r2SCAN+rVV10 gives NiAs-type TiSb a bulk modulus K of 98 GPa.
r2SCAN gives TlBiMoO5 in P-1 a heat of formation of -1.68 eV atom⁻¹.
r2SCAN predicts that Pt$_{2}$Ti$_{3}$C$_{2}$ in #186 has a shear modulus μ of 98 GPa and an elastic modulus of 255 GPa.
r2SCAN+rVV10 predicts that CdAs2O6 in P63/mcm has a magnetic moment per atom of 0.00 μB per atom.
r2SCAN gives the (100) surface of SmRu2Si2 in P21/m a surface energy γ of 1.81 J/m².
r2SCAN predicts that Ga$_{2}$Zn$_{2}$S$_{5}$ in #5 has a volume per atom of 20.6 A^3/atom.
r2SCAN+D4 gives LiB$_{20}$N$_{20}$ in #10 a heat of formation of -1.34 eV atom⁻¹.
r2SCAN+D4 gives ThS$_{2}$ in #164 a heat of formation of -2.15 eV atom⁻¹. Experiment gives ThS2 (Pnma) a formation enthalpy of -626.3 kJ/mol (298 K).
r2SCAN with independent particles and HSE06's gap gives ZnNdAsO in #166 (gap: HSE06, wavelength: 589, thickness: 500) a polarization anisotropy of the absorption onset of 0.25 eV, an absorption coefficient at 589 nm of 0.10 per μm, a maximum theoretical power conversion efficiency (PCE) of a solar absorber layer 500 nm thick of 9.6 % and an ε$_{∞}$ (IPA) of 8.31.
r2SCAN predicts that Ni$_{13}$La$_{4}$Br in #166 has a volume per atom of 17.7 A^3/atom.
HSE06 gives Mg$_{2}$TeS in #115 a heat of formation of -1.25 eV atom⁻¹.
r2SCAN predicts that Pd$_{4}$Ta$_{3}$ in #123 has a volume per atom of 16.1 A^3/atom.
r2SCAN gives a (10$\bar{1}$0)-oriented Na$_{3}$K surface in #194 a vacuum work function of 2.34 eV.
r2SCAN predicts that a (130)-oriented Al$_{9}$Mg$_{7}$Ba$_{3}$CsN$_{16}$ surface in #1 (remark: may be polar) has a surface energy γ of 1.23 J/m².
r2SCAN+rVV10 predicts that Ga$_{3}$CsTe$_{4}$ in #10 has a heat of formation of -0.61 eV atom⁻¹.
r2SCAN gives MgBa$_{2}$Te$_{3}$ in #62 a magnetic moment per atom of 0.00 μB per atom.